r2SCAN, against HSE06's band edges gives interstitial H in Rb4GeO4 in C2/c a Hi donor level below the CBM of 1.12 eV, an acceptor ionization energy of 3.01 eV and a distance of the deepest charge transition level from the closer band edge of 1.12 eV.